1. 4H-SiC (P63mc), V on C's site, 4H polytype, quasi-cubic (k) C site, charge +3, V relaxed off the site, like an interstitial beside a vacancy, no free-carrier scattering, 1e20 defects/cm³, averaged over directions: PBEsol (partly with r²SCAN force constants) + T-matrix and Boltzmann transport (remark: the same calculation in r2SCAN missed its lab check on dopants that give free carriers; from a small supercell, whose images affect the defect strongly) lattice thermal conductivity at 300 K (with only the defect's mass change) 245 W/(m K)